Ca on Ga's site next to Si on Ga's site in wurtzite GaN in P63mc (charge +1, spin 1/2, about C1 symmetry, nucleus: Ga with 4 N at 1.92 to 1.96 Å, 1.96 Å from the atom with the most spin) was studied in PBEsol on HSE06 geometries (remark: the isotropic part lacks core polarization), where its isotropic ⁶⁹Ga hyperfine coupling a equals -57.1 MHz and its axial ⁶⁹Ga hyperfine coupling b (A∥ = a + 2b) equals 2.50 MHz.